Simulation summary

monoclinic V$_2$Se$_9$(110) contacted by hexagonal MoN(10$\bar{1}$0)
functional: r²SCAN+rVV10 with HSE06 band edges
remark: this method failed a lab check: a barrier's change between two metals on one substrate
electron barrier: 0.53 eV
hole barrier: 1.01 eV

monolayer PbI$_2$ stacked on monolayer GeBi$_2$Te$_4$
functional: r²SCAN+rVV10 with HSE06 band edges
remark: this method failed a lab check: barrier for holes
hole barrier from the lower sheet into the upper: 1.453 eV

a-Hf$_{0.5}$Mg$_{0.5}$O$_{0.91}$N$_{0.39}$/InGaAs$_2$ insulator-semiconductor interface
functional: r2SCAN
remark: a learned potential made the glass; this method failed its lab check
insulator density: 6.970 g/cm³
insulator's optical permittivity: 4.348

amorphous Al0.7Mg0.3O1.35 on GaN
functional: dielectric-dependent PBE0
remark: a learned potential made the glass
calculated insulator gap: 6.955 eV